| Crystal | Case | Method | Result |
|---|---|---|---|
| bare Ru(0001) | reaction Ru(chd)(CO)3 → C9H7O3Ru* + H* (by C-H scission; Ru(chd)(CO)3 = tricarbonyl(1,3-cyclohexadiene)ruthenium) at a full inhibitor layer of 3-hexyne (bound by hexyne → C6H9* + ½ H2; 3.2 per nm²), less one molecule per cell,, 1.57 nm² cell | r²SCAN+rVV10 | reacting C-H distance at the transition state 1.76 Å; reacting H-Ru distance at the transition state 2.26 Å; reacting C-Ru distance at the transition state 2.82 Å |
| bare W(110) slab | reaction Hf(NMe2)4 → C8H23HfN4* + H* (by C-H scission; Hf(NMe2)4 = tetrakis(dimethylamido)hafnium) at a full inhibitor layer of pyrrole (bound by pyrrole → C4H4N* + ½ H2; 4.7 per nm²), less one molecule per cell,, 1.48 nm² surface unit cell | r²SCAN+rVV10 | reacting C-H distance at the transition state 1.78 Å; reacting H-W distance at the transition state 1.85 Å; reacting C-W distance at the transition state 2.80 Å |